{"compound": "4H-SiC(0001), with one OH on each top Si atom", "system": "recoil ejection of H from the surface, outermost H atom with 1 H-O bond to the surface, 6.218 eV recoil along the outward surface normal, 0.98 nm² cell, 0 K, single trajectory", "method": "r²SCAN molecular dynamics", "maximum restoring force on the H atom [eV/Å]": 5.68, "H height change z − z0 at the peak restoring force [Å]": 0.79, "θ_exit (from the surface normal, as the H comes clear) [degrees]": 58, "in-plane Ek of the H recoil as it escapes the surface [eV]": 0.50, "total kinetic energy of the slab atoms at the moment the H comes clear [eV]": 0.09, "maximum atomic displacement in the slab as the H atom clears the surface [Å]": 0.19}
{"compound": "HF-modified Si(100) (6.8 HF nm⁻² added to the bare p(2×2) buckled-dimer surface)", "system": "recoil ejection of H from the surface, single trajectory, H bonded to 1 surface Si atom and 1.88 Å lower than the highest atom, given 3.729 eV of kinetic energy along the outward normal, 1.18 nm² supercell, T = 0 K", "method": "r²SCAN molecular dynamics", "maximum restoring force on the H atom [eV/Å]": 3.05, "H height change z − z0 at the peak restoring force [Å]": 0.53, "θ_exit (from the surface normal, as the H comes clear) [degrees]": 13, "in-plane Ek of the H recoil as it escapes the surface [eV]": 0.01, "total kinetic energy of the slab atoms at the moment the H comes clear [eV]": 0.04, "maximum atomic displacement in the slab as the H atom clears the surface [Å]": 0.08}